DFT results

## GaInZnO<sub>4</sub> (R3m), Ge<sub>Ga</sub>, modeled as ordered, 1 x 10^20 defects per cm^3 of charge +1, ignoring phonon scattering by free carriers, mean over all directions
r²SCAN + T-matrix and Boltzmann transport results
remark: this method missed its lab check on dopants that give free carriers; the defect's scattering is probably a little low; the real, disordered material conducts heat much less well
lattice thermal conductivity at 200 K: 42.2 W/(m K)
lattice thermal conductivity at 400 K: 17.0 W/(m K)
lattice thermal conductivity at 600 K: 10.7 W/(m K)

## AlCl⁺ + NH<sub>2</sub> + 2e⁻ channel in electron ionization of gas-phase AlCl(NH<sub>2</sub>)
r²SCAN-D4//ωB97X-D3(BJ) results
remark: not checked against measurements
thermochemical threshold energy at 0 K: 11.62 eV

## two MnP-type NiSi(010) electrodes joined by 3.5 N atoms per nm², from bottom to top, no twist between close-packed directions
PBEsol + Landauer transport results
remark: the same calculation in r2SCAN missed its lab check on sharp joins of pure metals; an idealized interface
specific resistance: 1.28 fΩ m²
mean electron reflection probability: 42.1 %
Landauer conductance per area: 0.3297 ×10¹⁵ S/m²

## Ni<sub>2</sub>BaGe<sub>2</sub> (I4/mmm), DFT-r2SCAN optimised crystal structure
r²SCAN+SOC results
ballistic conductance per area (across the (001) plane): 0.252 ×10¹⁵ S/m²
ballistic conductance per area (across the (100) plane): 0.639 ×10¹⁵ S/m²
ballistic conductance per area (across the (110) plane): 0.591 ×10¹⁵ S/m²
ballistic conductance per area (across the (101) plane): 0.635 ×10¹⁵ S/m²
ballistic conductance per area (across the (111) plane): 0.593 ×10¹⁵ S/m²

## zinc-blende GaAs, F<sub>As</sub>, charge +1, spin 1/2, about Cs symmetry, nucleus: As with 4 Ga at 2.45 to 2.48 Å, 2.48 Å from the atom with the most spin
r²SCAN on HSE06 geometries results
remark: this charge is never the stable one
quadrupole coupling eQVzz/h of ⁷⁵As: 19.0 MHz
net spin on the atom (in its Voronoi cell): 0.039 electrons

## aqueous Si–N bond cleavage in Si(OH)<sub>3</sub>-NHSiH<sub>3</sub> (Si3N4 cluster model) by H2O with the assistance of H<sub>2</sub>SO<sub>4</sub>, 3 extra explicit H2O, [preassociated etchant] = 1 M, associative mechanism
B3LYP-D4/C-PCM results
remark: this method missed its lab check; ωB97M-V's Si-N barriers are far below those from measured etch rates
Gibbs energy rise at 25 °C (between the two points that set ωB97M-V's barrier): 37.0 kJ/mol

## near-interface Ga dangling bond backed by three N, Al<sub>2</sub>SiO<sub>5</sub> on GaN(0001), in GaN, 0.8 Å from interface 1 (Al<sub>2</sub>SiO<sub>5</sub> on Ga-face GaN(0001)), E<sub>F</sub> at the GaN VBM, referenced to molecular H<sub>2</sub>
HISS results
remark: one site in one model; not checked against measurements
formation energy from the H-passivated site (charge +1): -2.42 eV
formation energy from the H-passivated site (charge 0): 0.99 eV
formation energy from the H-passivated site (charge -1): 5.11 eV

## wurtzite AlN:Mg,Hf (25 cation% Mg, 25 cation% Hf, substituted only in every second basal plane), Al<sub>24</sub>Mg<sub>12</sub>Hf<sub>12</sub>N<sub>48</sub> periodic cell, no epitaxial constraint, relaxed lattice
r²SCAN+rVV10 results
longitudinal sound speed along c at open circuit: 6.67 km/s